DFT results

PET-MAD-S 1.6 (machine-learned potential) gives MgZn2O3 (Cmc21) ((001)-plane biaxial strain: -3%) an E_strained − E_unstrained of 15.00 meV atom⁻¹ and an average in-plane stress (tensile positive) of -6.970 GPa.